Simulation summary

1. amorphous Al2O3 with a surface fluorine density of 7.2 nm⁻², surface Al atom (bonded to F and 4 O, and to F of the adsorbate; 1.7 Å below the adsorbate-free surface's top heavy atom) beside intact adsorbed HF, coverage 0.90 per nm²: PBEsol ΔSCF on r2SCAN+rVV10 geometries (remark: its lab check passed, but had no case like this; one small patch, and a learned potential made the glass; the surface is metastable, as it has a lower form; at best metastable, as a reacted form is lower; a bond of the surface opens) core-level Al 2p3/2 binding-energy shift (relative to the substrate's own line) 0.87 eV